DFT results

tetragonal KLaHf2S6 (P4/mmm, tetragonal) was studied in PBEsol (remark: without LO-TO splitting), where its maximum zone-center phonon frequency (no LO-TO splitting) equals 451 cm⁻¹.
An ultrathin sheet of HfNbS4 (uniaxial strain ε_xx = +2.4%, x ∥ shortest lattice vector) was studied in PBEsol, where its density of states within about 0.2 eV of the Fermi energy equals 0.395 states/eV per atom, its ΔE vs. the undeformed cell equals 4.899 meV/atom and its uniaxial stress (tension positive) equals 1.997 N/m.
monoclinic PdBrCl (Cc, monoclinic) (uniaxially strained by +2% along [100]) was studied in optB88-vdW, where its theoretical lowest direct band-gap energy E_dir equals 1.044 eV.
Within PBEsol0, rhombohedral MoAsBr (R3m, rhombohedral) (1 GPa) is found to have a theoretical energy gap of 1.53 eV.
Within r2SCAN+rVV10, trigonal MgCoO2 (P3m1, trigonal) (remark: not the ground state; doubtful: it includes the strain energy of another functional's geometry) is found to have a formation energy from the elements of -2.04 eV per atom.
HfNbCN (R3m) (+3% uniaxial strain along [1-100], other dimensions held) was studied in r²SCAN, where its density of states within about 0.2 eV of the Fermi energy equals 0.339 states/eV per atom, its Fermi-surface average of v_F equals 6.505 10⁵ m/s, its ΔE vs. the undeformed cell equals 16.05 meV/atom and its uniaxial stress (tension positive) equals 14.71 GPa.
cubic copper(I) oxide (Pn-3m, cubic) ((001) biaxial strain, ε = +0.75%) was studied in HSE06+D3(BJ), where its theoretical energy gap equals 2.01 eV. As measured, unstrained Cu2O (cuprite, Pn-3m) has a band gap of 2.1 eV.
Within HSEsol, trigonal Mg2Zn2S3Se (P3m1, trigonal) is found to have a theoretical energy gap of 2.76 eV.
Within PBEsol, cubic Ba2BiTaO6 (Fm-3m, cubic) is found to have a V/N of 15.8 A^3/atom.
Within GFN1-xTB (tight binding), 2H-WSe2 (P63/mmc) is found to have a theoretical lowest direct band-gap energy E_dir of 1.970 eV. When WSe2 (P63/mmc) is measured, the smallest direct gap is 1.71 eV (2H, 77 K, A exciton transition energy, exciton binding not added).
Within PBEsol, cubic AgSn2 (Fm-3m, cubic) is found to have a density of states within about 0.2 eV of the Fermi energy of 0.522 states/eV per atom, a Hill-averaged shear modulus G_H of 3.83 GPa, a Hill Young's modulus E_H of 11.27 GPa, an elastic tensor component C11 of 85.16 GPa, an elastic tensor component C12 of 56.85 GPa and an elastic tensor component C44 of 0.91 GPa.
Within PBEsol, monoclinic SrHfNi4Si4 (C2/m, monoclinic) (ε_biax = +3% in the (010) plane, all other strains zero) is found to have a mean nearest-neighbor separation of 2.422 Å, a shortest center-to-vertex distance in the Hf coordination polyhedron of 2.972 Å and a distance from Hf to its farthest first-shell neighbor of 3.136 Å.
Within PBEsol, orthorhombic FePtMn6 (Cmcm, orthorhombic) (remark: doubtful) is found to have a formation energy from the elements of -0.10 eV per atom.
CuPt-ordered InGaSb2 (ε_biax = +2% in the (0001) plane, all other strains zero) was studied in PBEsol, where its mean nearest-neighbor separation equals 2.726 Å, its shortest center-to-vertex distance in the Sb coordination polyhedron equals 2.669 Å and its distance from Sb to its farthest first-shell neighbor equals 2.842 Å.
Within PBEsol, orthorhombic MnTaC2 (Amm2, orthorhombic) is found to have a ρ of 11.67 g/cm^3, a mean nearest-neighbor separation of 1.854 Å, a lattice parameter a of 2.652 Å, a unit cell dimension b of 3.742 Å, a lattice constant c of 7.452 Å and an average Ta-site bond length (15 nearest neighbors) of 2.534 Å.
monoclinic Mg4S2SeTe (P2/m, monoclinic) was studied in PBEsol, where its ρ equals 3.793 g/cm^3 and its mean nearest-neighbor separation equals 2.672 Å.